orthorhombic HgCa2F6 in Immm, under biaxial strain of +1.2% in the (001) plane by PBEsol (remark: without LO-TO splitting) → top zone-centre optical mode 361 cm^-1
B3 BeS by PBEsol → cell volume per atom 14.1 Å³/atom
rhombohedral ordered In0.6Al0.4As0.2Sb0.8 in R3m, under biaxial strain of -0.5% in the (0001) plane by SevenNet-l3i5 (machine-learned potential) → cell volume per atom 32.4 Å³/atom
rhombohedral Al4Pt2Co in R-3m, under biaxial strain of +2.4% in the (0001) plane by r²SCAN → cell volume per atom 15.0 Å³/atom
tetragonal ZnAg3 in I4/mmm by PET-OMAD-S (machine-learned potential) → cell volume per atom 15.9 Å³/atom
orthorhombic BiFe2SbO8 in Immm by PBEsol (remark: not the ground state) → near-Fermi-level density of states (DOS, window half-width ≈ 0.4 eV) 0.460 states/eV per atom, spin polarization ratio near the Fermi energy -45.05 %, largest local magnetic moment (spin contribution) 1.960 μB
In5As2Sb3 in Imm2 by r²SCAN → cell volume per atom 32.4 Å³/atom
YRhCoP2 in I-4m2, on the lattice of CaRhCoP2 by PBEsol → magnetic moment per atom 0.15 μ_B/atom
trigonal TlAgGeCl6 in P312 by AM05 → cell volume per atom 29.1 Å³/atom
tetragonal AlCu6Mo in P4/mmm, lattice parameters set to MoNi6Al values by PBEsol → near-Fermi-level density of states (DOS, window half-width ≈ 0.2 eV) 0.654 states/eV per atom
trigonal ordered Ge0.25Si0.75 in P3m1, at 2 GPa by r²SCAN → cell volume per atom 20.3 Å³/atom
monoclinic CuYLa2O6 in P2/m by DD-r2SCANH → calculated band gap 2.68 eV